First-principles data

KAgPuS3 (No. 63) | r2SCAN+rVV10 | shortest Ag–S distance 2.46 Å | shortest Pu–S distance 2.72 Å | shortest K–S distance 3.17 Å